{"compound": "Ba2CuGe6Ni", "space_group": "Amm2", "method": "r2SCAN", "atomic volume [Å^3/atom]": 20.7}
{"compound": "SrMgO2", "space_group": "R-3m", "method": "HSE06", "calculated lowest direct band-gap energy E_dir [eV]": 5.199}
{"compound": "Mg2O8P2Sr", "space_group": "R-3", "method": "B3LYP", "calculated lowest direct band-gap energy E_dir [eV]": 7.806}
{"compound": "Sr6Te5Se", "space_group": "C2/m", "method": "r2SCAN", "calculated Eg [eV]": 2.21}
{"compound": "N2TiZn", "space_group": "I-42d", "system": "strained +3.38% in shear between [001] and [100]", "method": "r2SCAN", "calculated Eg [eV]": 1.98}
{"compound": "CuMgP2Sc", "space_group": "P3m1", "method": "PET-MAD-S 1.6 (machine-learned potential)", "bulk modulus [GPa]": 68}
{"compound": "CH4", "space_group": "I-43m", "method": "r²SCAN+D4", "remark": "doubtful: the pseudopotential, basis or grid may have caused an error", "atomic volume [Å^3/atom]": 8.9}
{"compound": "I6Pb2Sn", "space_group": "R-3m", "method": "vdW-DF3-opt1", "heat of formation [eV per atom]": -0.92}